Computed values

Formula  Symmetry  System  Theory  Remark  Substitution energy [eV]
ScGaAl  No. 187  Ge incorporated on the Ga sublattice, 1 in 12  r2SCAN  doubtful  0.30